AuCuNiSn (space group No. 216) / GGA-PBEsol / volume 15.1 Å³ per atom
VW₄Si₁₀ (space group No. 139) / GGA-PBE / lattice constant a 3.210 Å / lattice constant c 39.28 Å / density 8.754 g/cm³ / mean distance to the nearest neighbour 2.584 Å / shortest distance from W to its first shell of neighbours 2.609 Å / longest distance from W to its first shell of neighbours 2.669 Å
HfTiSi₂ (space group No. 11), under uniaxial strain of -0.8% in the [001] direction / MACE-MPA-0 (machine-learned potential) / volume 16.0 Å³ per atom
CdMnTi₂O₆ (space group No. 146), ε_biax = +1.5% in the (0001) plane / GGA-PBE / lattice constant a 5.304 Å / lattice constant c 14.42 Å / density 5.091 g/cm³ / mean distance to the nearest neighbour 1.956 Å / shortest distance from Mn to its first shell of neighbours 2.119 Å / longest distance from Mn to its first shell of neighbours 2.303 Å